Calculated properties

Within HSE06 ΔSCF on r²SCAN geometries, a C_O-Li_i pair in α-quartz SiO2 (charge -1, atom: C with 3 Si at 1.75 to 1.77 Å, part of the defect) (remark: such values missed their lab check) is found to have a C 1s core-level shift with respect to C_Si in the 0 charge state of -11.66 eV.